We ran LDA on Rb2PdC2 (rubidium palladium carbide) [No. 164] and found that its shear modulus (Hill average) is 16.23 GPa, its Young's modulus (Hill average) is 42.96 GPa, its elastic constant C11 is 41.13 GPa, its elastic constant C12 is 22.20 GPa and its elastic constant C13 is 12.28 GPa.